Calculated properties

[r²SCAN+rVV10] tetragonal CsHgCl2F (space group I4/mcm): calculated bandgap = 1.0 eV
[r²SCAN] orthorhombic lithium iron phosphide LiFeP (space group Pnma): formation energy per atom = -0.5 eV per atom